First-principles data

- trigonal Ga<sub>2</sub>AlAs<sub>2</sub>Sb (P3m1), +1% axial strain in the [11-20] direction: DFT-PBEsol E<sub>strain</sub> 0.623 meV per atom, axial stress under uniaxial loading (tensile positive) 0.877 GPa
- In2O3 (Pbca), -3% biaxial strain in the (001) plane: PET-MAD-S 1.6 (machine-learned potential) E<sub>strain</sub> 18.56 meV per atom, ⟨σ<sub>∥</sub>⟩ (tension positive) -7.916 GPa